- W3MoO12 (P4mm, no. 99), neutral missing tungsten atom (v_W) (site 2 of 3), 32-atom cell: r2SCAN+rVV10 computed widest gap near the Fermi level 0.834 eV, computed gap between filled and empty levels 0.000 eV
- SrCu4As2 (R-3m), neutral Sr vacancy, 28-atom cell: PBE+D3(BJ) density of states within about 0.4 eV of the Fermi level 0.244 states/eV per atom
- Ag4SO (P-43m, no. 215): GW (G₀W₀@PBE) computed band gap 1.7 eV
- monoclinic GaAlO3(001), 5.6 Å film: PBE electron affinity 4.7 eV